Relaxed structures from a DFT study of the P vacancy at the P core of the 90° Shockley partial in InP (F-43m)

They can include metastable forms and reference structures, such as a clean host or a free molecule. Learned potentials proposed many of the starting structures, and made any amorphous part.

The defect in the dipole's cell (In288P287, charge +2, net moment 1 μB), relaxed in r2SCAN:
575
Lattice="20.4103 -20.5032 0.021 22.9027 20.5032 -0.0398 0 0 16.707" pbc="T T T"
P 11.415 -10.703 0.012
P 25.875 -10.649 0.006
In 28.271 -9.796 0.004
P 21.147 -7.265 0.009
P 28.297 -7.253 0.022
In 8.96 -6.407 0.005
In 23.559 -6.393 0.008
In 30.695 -6.428 0.042
P 16.478 -3.852 0.001
P 8.876 -3.831 0.004
P 23.713 -3.836 0.011
In 18.935 -2.999 0.009
In 26.128 -2.952 -0.002
P 19.314 -0.454 0.011
P 3.581 -0.448 0.012
In 21.75 0.437 -0.001
P 22.053 2.984 0.007
P 29.33 2.968 0.02
P 14.952 3.14 -0.007
In 17.378 3.904 0.002
In 24.482 3.858 0.011
P 31.874 6.317 0.03
P 17.426 6.442 0.005
P 24.592 6.415 0.005
In 34.296 7.208 -0.023
In 19.83 7.283 0
In 27.017 7.257 0.012
P 12.644 9.834 -0.017
P 19.837 9.832 -0.007
P 27.052 9.821 -0.008
In 15.03 10.698 0.001
In 22.236 10.691 -0.015
In 29.477 10.654 -0.005
P 14.969 13.249 0.01
P 29.449 13.228 -0.028
P 30.78 -3.883 0.076
In 8.25 0.459 0.052
In 31.811 3.727 0.098
In 33.178 -3.109 0.246
In 14.657 0.636 0.157
P 33.832 -0.648 0.917
In 11.939 0.674 1.613
P 35.933 -0.627 1.695
In 12.669 -6.348 2.039
P 12.74 -3.749 1.958
In 40.818 0.438 1.958
P 11.432 3.118 2.021
In 6.749 3.911 2.034
In 9.054 7.317 2.043
In 20.965 14.094 2.045
P 20.83 16.651 2.003
In 23.218 17.51 2.013
P 22.842 20.058 1.991
P 17.621 -17.514 2.053
In 20.028 -16.655 2.069
P 19.909 -14.101 2.081
P 27.085 -14.056 2.077
In 15.02 -13.288 2.087
In 22.31 -13.239 2.085
P 15.035 -10.703 2.088
P 22.284 -10.686 2.09
P 29.445 -10.658 2.089
In 31.858 -9.881 2.099
In 10.213 -9.808 2.106
In 17.461 -9.839 2.093
In 24.681 -9.815 2.096
P 31.846 -7.356 2.106
P 17.52 -7.267 2.101
P 24.719 -7.264 2.101
P 10.23 -7.212 2.094
In 19.951 -6.414 2.098
In 27.117 -6.407 2.105
P 20.102 -3.851 2.108
P 27.214 -3.856 2.105
P 5.229 -3.839 2.086
In 36.503 -3.13 2.054
In 7.647 -2.968 2.124
In 15.261 -2.986 2.07
In 22.536 -2.975 2.096
In 29.609 -3.023 2.134
P 29.968 -0.484 2.088
P 22.902 -0.429 2.095
In 4.772 0.434 2.097
In 18.219 0.438 2.116
In 25.346 0.452 2.056
P 4.402 2.976 2.063
P 18.478 2.983 2.097
P 25.68 2.996 2.102
In 35.516 3.695 2.058
In 28.138 3.827 2.122
In 20.894 3.852 2.1
In 13.807 4.004 2.088
P 35.5 6.297 2.058
P 20.995 6.407 2.092
P 28.228 6.393 2.103
P 13.84 6.518 2.09
In 30.671 7.206 2.125
In 16.253 7.302 2.09
In 23.403 7.274 2.095
P 16.236 9.842 2.082
P 23.433 9.834 2.077
P 30.703 9.794 2.088
In 18.636 10.679 2.077
In 25.846 10.685 2.079
P 18.578 13.227 2.052
P 25.812 13.25 2.056
In 28.23 14.093 2.064
In 34.232 -6.542 2.193
P 15.78 -0.455 2.157
P 7.253 -0.41 2.209
P 33.006 2.862 2.239
P 34.173 -4.017 2.363
In 32.285 0.402 2.666
P 12.227 -0.437 3.929
In 37.099 0.422 3.914
P 39.588 -0.437 4.006
P 37.716 -3.9 4.144
In 11.594 -2.958 4.108
P 3.552 -0.46 4.139
In 1.128 0.431 4.109
In 28.803 0.424 4.135
P 14.912 2.998 4.149
P 36.851 2.962 4.115
In 39.286 3.828 4.101
In 10.283 3.996 4.139
P 10.257 6.515 4.132
P 22.172 13.236 4.135
In 24.573 14.086 4.138
P 24.44 16.645 4.107
In 19.647 17.527 4.09
P 21.228 -17.523 4.158
In 23.615 -16.652 4.169
P 16.276 -14.114 4.167
P 23.503 -14.104 4.175
In 18.693 -13.254 4.17
In 25.888 -13.236 4.177
P 11.421 -10.702 4.189
P 18.677 -10.693 4.176
P 25.852 -10.693 4.183
In 28.243 -9.851 4.181
In 13.834 -9.797 4.17
In 21.089 -9.834 4.18
P 21.139 -7.275 4.185
P 28.245 -7.319 4.191
P 13.865 -7.204 4.157
In 30.66 -6.585 4.197
In 16.316 -6.386 4.186
In 23.546 -6.403 4.188
In 9.022 -6.306 4.189
P 30.627 -4.069 4.193
P 16.43 -3.812 4.199
P 23.681 -3.848 4.192
P 9.046 -3.684 4.188
In 3.939 -3.011 4.16
In 18.906 -2.982 4.192
In 26.088 -2.98 4.193
P 19.3 -0.438 4.241
P 26.411 -0.434 4.192
In 21.755 0.436 4.207
P 29.343 2.946 4.223
P 22.064 2.985 4.189
P 7.908 3.125 4.152
In 17.321 3.854 4.186
In 24.491 3.855 4.193
P 31.875 6.335 4.241
P 17.4 6.406 4.179
P 24.604 6.418 4.183
In 34.306 7.209 4.155
In 12.658 7.323 4.187
In 19.806 7.257 4.179
In 27.03 7.271 4.189
P 12.643 9.847 4.185
P 19.824 9.809 4.162
P 27.071 9.841 4.169
In 15.06 10.619 4.198
In 22.222 10.678 4.162
In 29.502 10.686 4.176
P 15.039 13.146 4.228
P 29.502 13.278 4.151
In 17.4 14.051 4.154
In 14.664 0.449 4.262
In 8.246 0.62 4.331
In 31.844 3.757 4.334
In 32.922 -3.133 4.432
P 32.238 -0.656 5.12
In 10.941 0.64 5.821
P 30.189 -0.627 6.019
P 36.171 -0.505 6.056
In 40.834 0.434 6.103
P 17.602 -17.52 6.237
In 20.015 -16.663 6.249
P 5.202 -3.859 6.246
In 36.523 -3.051 6.217
In 4.64 0.437 6.248
P 4.386 2.986 6.24
P 11.426 3.093 6.209
P 35.56 6.388 6.243
In 9.057 7.312 6.235
P 18.601 13.198 6.231
P 25.797 13.24 6.231
In 20.977 14.094 6.224
In 28.214 14.079 6.23
P 20.849 16.652 6.182
In 23.231 17.516 6.197
P 22.871 20.068 6.16
P 19.903 -14.107 6.263
P 27.083 -14.056 6.276
In 15.071 -13.239 6.26
In 22.305 -13.247 6.268
P 15.056 -10.668 6.255
P 22.278 -10.691 6.272
P 29.448 -10.658 6.271
In 31.854 -9.853 6.299
In 10.216 -9.812 6.28
In 17.48 -9.825 6.265
In 24.674 -9.822 6.271
P 17.532 -7.26 6.263
P 24.71 -7.272 6.279
P 31.846 -7.324 6.308
P 10.232 -7.215 6.275
In 34.247 -6.54 6.327
In 19.958 -6.408 6.274
In 27.111 -6.433 6.283
In 12.67 -6.339 6.267
P 27.194 -3.885 6.289
P 20.105 -3.849 6.275
P 12.74 -3.737 6.273
In 29.595 -3.121 6.277
In 7.619 -2.985 6.256
In 22.534 -2.976 6.286
In 15.252 -2.936 6.313
P 7.049 -0.461 6.3
P 22.925 -0.434 6.296
In 18.116 0.437 6.338
In 25.35 0.457 6.317
P 18.475 2.98 6.275
P 25.681 3.001 6.29
In 20.89 3.845 6.277
In 28.133 3.839 6.292
In 35.648 3.827 6.26
In 6.743 3.909 6.272
In 13.842 3.902 6.261
P 13.83 6.442 6.26
P 20.992 6.404 6.269
P 28.228 6.4 6.284
In 30.673 7.208 6.329
In 16.238 7.26 6.278
In 23.401 7.268 6.268
P 16.245 9.798 6.287
P 23.426 9.83 6.254
P 30.703 9.795 6.273
In 18.64 10.653 6.253
In 25.84 10.675 6.254
P 34.216 -4.009 6.396
P 15.637 -0.388 6.439
P 33.229 2.929 6.417
In 33.889 0.459 6.715
P 10.519 -0.481 8.075
In 37.396 0.404 8.099
P 39.782 -0.454 8.24
P 21.223 -17.524 8.341
P 13.896 -7.245 8.334
P 37.729 -3.939 8.281
In 3.96 -2.999 8.344
In 11.277 -2.965 8.269
P 26.671 -0.431 8.317
In 1.111 0.426 8.328
In 29.185 0.413 8.313
P 36.88 2.924 8.332
P 7.933 2.998 8.329
In 39.287 3.841 8.308
In 10.273 3.957 8.31
P 10.25 6.485 8.316
In 34.301 7.204 8.345
In 12.654 7.295 8.346
P 27.047 9.814 8.348
In 22.234 10.699 8.341
P 29.438 13.223 8.327
P 22.179 13.257 8.323
In 17.404 14.024 8.315
In 24.583 14.101 8.32
P 24.454 16.661 8.297
In 19.661 17.494 8.28
In 23.609 -16.652 8.352
P 16.283 -14.102 8.351
P 23.513 -14.097 8.356
In 18.699 -13.244 8.356
In 25.89 -13.191 8.355
P 11.419 -10.706 8.37
P 18.679 -10.681 8.358
P 25.878 -10.647 8.36
In 13.84 -9.827 8.352
In 21.092 -9.822 8.362
In 28.275 -9.789 8.357
P 21.145 -7.261 8.366
P 28.31 -7.244 8.369
In 8.949 -6.415 8.364
In 16.339 -6.411 8.359
In 23.556 -6.391 8.37
In 30.712 -6.397 8.385
P 8.857 -3.847 8.362
P 16.489 -3.849 8.359
P 23.706 -3.832 8.374
P 30.8 -3.843 8.39
In 18.944 -2.99 8.376
In 26.119 -2.953 8.379
P 19.353 -0.45 8.381
P 3.566 -0.448 8.376
In 8.159 0.441 8.399
In 21.786 0.435 8.391
P 22.063 2.986 8.37
P 29.4 2.957 8.354
P 15.007 3.109 8.356
In 17.387 3.918 8.368
In 24.488 3.856 8.377
P 31.896 6.269 8.407
P 24.592 6.413 8.363
P 17.437 6.455 8.368
In 27.018 7.249 8.373
In 19.834 7.295 8.358
P 12.644 9.826 8.357
P 19.837 9.842 8.353
In 15.05 10.636 8.374
In 29.471 10.652 8.354
P 15.021 13.172 8.401
In 33.237 -3.113 8.548
In 31.91 3.654 8.528
In 14.551 0.602 8.568
P 34.007 -0.649 9.066
In 12.038 0.637 9.78
P 36.041 -0.66 9.988
P 12.749 -3.731 10.3
P 17.626 -17.514 10.428
In 20.032 -16.653 10.436
P 19.914 -14.098 10.442
P 27.087 -14.049 10.434
In 15.019 -13.299 10.442
In 22.315 -13.234 10.444
P 15.038 -10.71 10.443
P 22.293 -10.679 10.447
P 29.446 -10.64 10.445
In 17.463 -9.839 10.448
P 10.236 -7.212 10.446
In 12.671 -6.329 10.39
P 5.218 -3.839 10.443
In 36.545 -3.166 10.377
In 15.282 -2.954 10.425
In 40.827 0.438 10.385
P 4.394 2.98 10.419
P 11.432 3.066 10.365
In 35.5 3.653 10.431
In 6.743 3.914 10.383
In 13.793 3.983 10.402
P 35.505 6.268 10.413
P 20.997 6.414 10.448
P 28.242 6.369 10.449
P 13.842 6.504 10.445
In 9.055 7.332 10.395
In 23.403 7.28 10.449
P 23.43 9.839 10.433
P 30.706 9.788 10.439
In 18.636 10.681 10.443
In 25.843 10.686 10.432
P 18.581 13.23 10.432
P 25.806 13.251 10.413
In 20.967 14.096 10.414
In 28.223 14.095 10.418
P 20.835 16.652 10.391
In 23.221 17.513 10.387
P 22.853 20.063 10.386
In 10.215 -9.809 10.461
In 24.69 -9.805 10.452
In 31.851 -9.84 10.457
P 17.528 -7.266 10.458
P 24.735 -7.254 10.455
P 31.841 -7.309 10.468
In 34.24 -6.542 10.533
In 19.959 -6.407 10.459
In 27.134 -6.391 10.456
P 20.125 -3.844 10.47
P 27.249 -3.843 10.462
In 7.638 -2.972 10.48
In 22.564 -2.964 10.474
In 29.644 -2.998 10.488
P 15.86 -0.45 10.501
P 30.165 -0.493 10.471
P 23.009 -0.426 10.463
In 4.75 0.437 10.466
In 18.252 0.432 10.488
In 25.498 0.428 10.451
P 18.496 2.984 10.455
P 25.707 2.986 10.452
In 28.166 3.793 10.466
In 20.899 3.86 10.459
In 30.682 7.199 10.473
In 16.252 7.295 10.454
P 16.242 9.832 10.471
P 7.218 -0.418 10.581
P 33.066 2.643 10.646
P 34.212 -4.025 10.665
In 32.64 -0.027 11.127
P 12.188 -0.414 12.196
In 36.957 0.378 12.312
In 11.601 -2.926 12.446
P 39.501 -0.437 12.393
In 10.289 4.001 12.441
P 21.241 -17.516 12.523
In 23.627 -16.639 12.53
P 16.269 -14.124 12.526
P 23.519 -14.088 12.533
In 18.686 -13.256 12.528
In 25.904 -13.208 12.532
P 11.423 -10.714 12.54
P 18.681 -10.693 12.531
P 25.883 -10.658 12.538
In 13.832 -9.802 12.521
In 21.095 -9.826 12.536
In 28.273 -9.783 12.536
P 21.161 -7.266 12.541
P 13.867 -7.207 12.504
P 28.306 -7.24 12.543
In 16.318 -6.389 12.54
In 23.572 -6.385 12.547
In 9.025 -6.303 12.534
P 37.683 -3.88 12.531
P 9.055 -3.683 12.533
In 3.94 -3.007 12.522
In 18.914 -2.981 12.546
In 33.059 -2.659 12.544
P 3.563 -0.455 12.528
In 1.136 0.436 12.5
In 14.641 0.433 12.542
P 36.841 2.934 12.487
P 14.906 2.989 12.478
P 22.076 2.986 12.539
P 7.913 3.13 12.498
In 17.311 3.85 12.525
In 39.271 3.816 12.468
In 24.503 3.854 12.537
P 17.402 6.402 12.54
P 24.608 6.417 12.529
P 10.259 6.523 12.48
In 34.307 7.194 12.502
In 12.658 7.338 12.524
In 19.805 7.261 12.533
In 27.034 7.264 12.526
P 19.825 9.814 12.525
P 27.074 9.836 12.514
P 12.641 9.865 12.532
In 22.223 10.681 12.52
In 29.501 10.692 12.519
P 22.173 13.239 12.501
P 29.504 13.282 12.499
In 17.382 14.073 12.522
In 24.574 14.088 12.498
P 24.441 16.647 12.478
In 19.618 17.536 12.464
In 30.709 -6.403 12.553
P 30.794 -3.866 12.555
P 16.439 -3.818 12.551
P 23.745 -3.829 12.556
In 26.169 -2.953 12.577
P 19.355 -0.443 12.596
P 26.64 -0.422 12.584
In 21.802 0.434 12.551
In 29.135 0.398 12.634
P 29.358 2.957 12.585
In 31.846 3.717 12.622
P 31.885 6.306 12.573
In 15.05 10.658 12.566
P 15.013 13.191 12.606
In 8.265 0.626 12.666
In 10.978 0.664 14.12
P 35.82 -0.496 14.423
In 40.775 0.426 14.473
P 11.416 3.115 14.539
P 20.829 16.659 14.55
P 22.83 20.07 14.526
P 17.604 -17.521 14.596
In 20.017 -16.659 14.606
P 19.907 -14.102 14.617
P 27.094 -14.047 14.629
In 15.038 -13.27 14.612
In 22.31 -13.235 14.62
P 15.043 -10.691 14.606
P 22.295 -10.677 14.624
P 29.453 -10.638 14.621
In 10.216 -9.812 14.625
In 17.469 -9.838 14.617
In 24.694 -9.794 14.622
In 31.854 -9.818 14.638
P 17.532 -7.27 14.615
P 31.828 -7.287 14.649
P 10.233 -7.215 14.622
P 24.756 -7.239 14.632
In 19.96 -6.414 14.624
In 27.161 -6.363 14.636
In 34.181 -6.38 14.649
In 12.67 -6.344 14.61
P 5.217 -3.855 14.6
P 20.115 -3.854 14.625
P 12.738 -3.743 14.61
In 7.635 -2.989 14.6
In 22.548 -2.977 14.629
In 36.428 -3.008 14.58
P 22.951 -0.436 14.64
In 4.693 0.443 14.616
In 25.384 0.448 14.623
P 4.407 2.99 14.596
P 18.465 2.977 14.618
P 25.679 2.999 14.634
In 35.573 3.745 14.604
In 20.887 3.845 14.619
In 6.761 3.918 14.618
In 13.827 3.917 14.56
In 28.123 3.85 14.642
P 35.525 6.33 14.594
P 20.993 6.402 14.618
P 28.224 6.41 14.628
P 13.831 6.454 14.599
In 30.668 7.217 14.644
In 9.064 7.33 14.577
In 16.236 7.278 14.625
In 23.404 7.266 14.615
P 16.239 9.818 14.645
P 23.432 9.827 14.605
P 30.702 9.802 14.612
In 18.636 10.666 14.611
In 25.846 10.673 14.602
P 18.587 13.213 14.595
P 25.807 13.238 14.583
In 20.966 14.1 14.584
In 28.223 14.081 14.581
In 23.214 17.521 14.558
P 27.341 -3.81 14.656
P 34.062 -3.818 14.664
In 15.246 -2.955 14.655
In 29.765 -2.932 14.664
P 7.12 -0.454 14.673
P 30.529 -0.452 14.691
P 15.623 -0.399 14.737
In 18.122 0.434 14.656
P 33.124 2.849 14.738
In 33.326 0.303 15.14
P 10.675 -0.45 16.438
In 37.193 0.378 16.41
P 37.656 -3.906 16.639
In 11.305 -2.98 16.623
P 39.634 -0.448 16.574
In 29.056 0.417 16.612
In 39.265 3.832 16.649
In 10.278 3.978 16.639
P 24.462 16.658 16.641
In 19.603 17.508 16.626
P 21.234 -17.524 16.689
In 23.62 -16.65 16.703
P 16.269 -14.109 16.702
P 23.515 -14.097 16.706
In 18.687 -13.249 16.705
In 25.89 -13.192 16.705
P 18.675 -10.686 16.709
In 13.837 -9.831 16.7
In 21.089 -9.825 16.71
P 13.891 -7.248 16.682
In 16.335 -6.419 16.707
In 3.969 -3 16.693
P 26.576 -0.418 16.694
In 1.125 0.427 16.663
P 36.85 2.921 16.673
P 7.95 3.006 16.684
P 10.256 6.5 16.664
In 12.662 7.304 16.685
P 22.183 13.25 16.67
In 17.372 14.053 16.666
In 24.587 14.096 16.669
